First-principles data

cubic perovskite SrSnO₃ by LDA -> energy of formation -2.57 eV/atom